{"formula": "rhombohedral KGeP", "sg": "R3m, No. 160", "xc": "DFT-HSE06", "calculated smallest direct gap [eV]": 1.751}
{"formula": "rhombohedral Sc2InC", "sg": "R3m, No. 160", "xc": "DFT-r2SCAN", "DOS near EF (about ±0.2 eV) [states/eV per atom]": 0.421, "mean Fermi velocity ⟨vF⟩ [10⁵ m/s]": 3.798}
{"formula": "trigonal CsRb3K2As2", "sg": "P3m1, No. 156", "case": "uniaxially strained by +2% along [0001]", "xc": "DFT-r2SCAN", "lowest optical phonon frequency at Γ (imaginary shown as negative) [cm^-1]": 37.70}
{"formula": "rhombohedral CaCu2Si", "sg": "R-3m, No. 166", "xc": "DFT-PBEsol", "C13 [GPa]": 24.22, "C33 [GPa]": 100.6, "C44 [GPa]": 18.42, "directionally averaged bare plasma frequency [eV]": 5.412, "ab-plane unscreened plasma frequency [eV]": 6.140, "Drude ħω_p (c-axis component) [eV]": 3.530}
{"formula": "tetragonal Ti2Pd2Cu2InAl", "sg": "P-4m2, No. 115", "xc": "DFT-PBEsol", "mean atomic volume [Å³/atom]": 14.7}
{"formula": "Ca2WS5", "sg": "C2", "xc": "DFT-PBEsol", "mh* (harmonic average over directions) [m_0]": 1.258, "VRH shear modulus G [GPa]": 8.41, "E_VRH [GPa]": 23.10, "polycrystalline Poisson's ratio ν (Hill average)": 0.373, "longitudinal wave speed cL in a polycrystal [km/s]": 3.470}
{"formula": "tetragonal zinc molybdenum oxide", "sg": "I4_1/a, No. 88", "xc": "DFT-PBEsol", "lowest optical phonon frequency at Γ (imaginary shown as negative) [cm^-1]": -76.14, "average ε∞": 5.588, "mean long-wavelength refractive index": 2.364}
{"formula": "trigonal MgCdZn2Se4", "sg": "P3m1, No. 156", "xc": "B3PW91", "calculated smallest direct gap [eV]": 2.328}
{"formula": "monoclinic Li2BaI4", "sg": "C2/m, No. 12", "xc": "DFT-HSE06", "remark": "doubtful: two programs disagree under PBEsol", "calculated band gap [eV]": 4.98}
{"formula": "orthorhombic InPb", "sg": "Fddd, No. 70", "xc": "DFT-r2SCAN", "DOS near EF (about ±0.4 eV) [states/eV per atom]": 0.481}
{"formula": "tetragonal PtPdCu6", "sg": "P4/mmm, No. 123", "xc": "AM05", "mean atomic volume [Å³/atom]": 12.3}
{"formula": "monoclinic K3Tl2InO6", "sg": "C2/m, No. 12", "xc": "r²SCAN+D3(BJ)-ATM", "electron effective mass m* [m_0]": 0.33}
{"formula": "orthorhombic Li2MgBr3Cl", "sg": "Amm2, No. 38", "xc": "DFT-r2SCAN", "calculated band gap [eV]": 5.47}
{"formula": "cubic germanium diarsenide", "sg": "Pa-3, No. 205", "xc": "DFT (LDA)", "DOS near EF (about ±0.4 eV) [states/eV per atom]": 0.332}
{"formula": "rhombohedral GaAl3BP5", "sg": "R3m, No. 160", "case": "(0001) biaxial strain, ε = -2%", "xc": "DFT-HSE06", "calculated band gap [eV]": 1.62}
{"formula": "Ag2CdGeSeTe3", "sg": "Cm", "xc": "optB88-vdW", "mean atomic volume [Å³/atom]": 31.4}
{"formula": "rhombohedral ZnAlPS", "sg": "R3m, No. 160", "xc": "PBEsol on HSE06 bands with spin–orbit coupling", "remark": "doubtful", "300 K electron mobility averaged over x, y and z [cm²/Vs]": 200.2, "basal-plane electron mobility at 300 K [cm²/Vs]": 203.4, "electron mobility parallel to c at 300 K [cm²/Vs]": 193.6, "directionally averaged hole mobility at 300 K [cm²/Vs]": 67.38, "μh,ab (300 K) [cm²/Vs]": 88.30, "hole mobility parallel to c at T = 300 K [cm²/Vs]": 25.54}
{"formula": "AlB2-type zirconium boride", "sg": "P6/mmm, No. 191", "case": "uniaxially strained by -0.8% along [1-100]", "xc": "DFT-PBEsol", "lowest optical phonon frequency at Γ (imaginary shown as negative) [cm^-1]": 459.4}
{"formula": "tetragonal MnZnCo2Se4", "sg": "P-42m, No. 111", "xc": "DFT-PBEsol", "remark": "doubtful", "mean atomic volume [Å³/atom]": 19.7}
{"formula": "rhombohedral Ba4N2HCl", "sg": "R-3m, No. 166", "xc": "MACE-MPA-0 (machine-learned potential)", "formation energy per atom [eV atom⁻¹]": -0.95}
{"formula": "rhombohedral ZnHgPb2O6", "sg": "R3, No. 146", "xc": "DFT-r2SCAN", "crystallographic density Dx [g cm⁻³]": 9.710, "mean nearest-neighbor separation [Å]": 2.119, "length of lattice vector a [Å]": 5.607, "c-axis lattice parameter [Å]": 14.63, "average distance between Zn and its 6 nearest neighbours [Å]": 2.145, "average distance between Hg and its 6 nearest neighbours [Å]": 2.493}
{"formula": "PtAu2Zn", "sg": "I-4m2", "xc": "MACE-MPA-0 (machine-learned potential)", "lowest optical phonon frequency at Γ (imaginary shown as negative) [cm^-1]": 61.55}
{"formula": "cubic Nb3Rh", "sg": "Fm-3m, No. 225", "xc": "DFT-PBEsol", "vt (polycrystal) [km/s]": 3.023, "elastic Debye temperature θD [K]": 397.6}
{"formula": "orthorhombic LaAuZn2In", "sg": "F222, No. 22", "xc": "DFT-r2SCAN", "calculated band gap [eV]": 0.00}